* SiBrCl (space group Cmcm): HSE06 theoretical smallest valence-to-conduction band separation at the same k-point 2.61 eV, theoretical electronic band gap E_g with SOC included 2.58 eV
* Tl4TiO4 (space group I-4): HSE06 theoretical smallest valence-to-conduction band separation at the same k-point 2.74 eV
* BiInWO6 (space group Pca2_1): HSE06 theoretical smallest valence-to-conduction band separation at the same k-point 3.23 eV, theoretical electronic band gap E_g with SOC included 3.08 eV
* La3Zn3SbAs2O3 (space group C2/m): HSE06 theoretical smallest valence-to-conduction band separation at the same k-point 1.47 eV, theoretical electronic band gap E_g with SOC included 1.26 eV, density 6.33 g cm⁻³, ΔE vs. competing phases 50 meV per atom